{"compound": "zinc-blende GaP", "space_group": "F-43m", "system": "Si on Ga's site next to Si on Ga's site, charge 0, atom: P with 2 Si at 2.25 to 2.28 Å and 2 Ga at 2.39 Å, 2.3 Å from the defect", "method": "HSE06 ΔSCF on r2SCAN geometries", "remark": "such values missed their lab check, which had only other elements; one k-point can split like atoms by about 0.3 eV", "core-level P 2p binding-energy shift (relative to the perfect crystal) [eV]": 0.29}
{"compound": "diamond-cubic germanium", "system": "Sb_Ge–P_Ge pair, at the measured lattice, charge 0, atom: P with 3 Ge at 2.34 to 2.35 Å, part of the defect", "method": "r2SCAN ΔSCF", "remark": "such values missed their lab check, which had only other elements; one k-point can split like atoms by about 0.3 eV", "core-level P 2p binding-energy shift (relative to P on Ge's site at charge +1) [eV]": -1.44, "initial-state part of the P 2p shift (relative to P on Ge's site at charge +1) [eV]": -1.39, "final-state (screening) part of the P 2p shift (relative to P on Ge's site at charge +1) [eV]": -0.05}
{"compound": "hafnium silicate", "space_group": "I41/amd", "system": "P_Si–P_Si pair, charge 0, atom: P with 3 O at 1.57 to 1.59 Å and 1 Si at 2.31 Å, part of the defect", "method": "r2SCAN ΔSCF", "remark": "such values missed their lab check, which had only other elements", "core-level P 2p binding-energy shift (relative to P on Si's site at charge +1) [eV]": -2.52, "initial-state part of the P 2p shift (relative to P on Si's site at charge +1) [eV]": -2.19, "final-state (screening) part of the P 2p shift (relative to P on Si's site at charge +1) [eV]": -0.33}
{"compound": "zinc-blende indium phosphide", "system": "V_P–Mg_In pair, charge +2, atom: P with 1 Mg at 2.44 Å and 3 In at 2.53 to 2.57 Å, 2.4 Å from the defect", "method": "HSE06 ΔSCF on r2SCAN geometries", "remark": "such values missed their lab check, which had only other elements; one k-point can split like atoms by about 0.3 eV", "core-level P 2p binding-energy shift (relative to the perfect crystal) [eV]": 0.11}